Calculated properties

## F2Ru3S5 [R-3]
r²SCAN+rVV10 results
volume: 14.3 Å³/atom

## Ru2ScW [Fm-3m]
PBEsol results
volume: 15.1 Å³/atom

## Ag2F11TaXe [P1]
r²SCAN+rVV10 results
volume: 15.0 Å³/atom

## CrGaNiO4 [Imma]
r²SCAN+U results
volume: 10.1 Å³/atom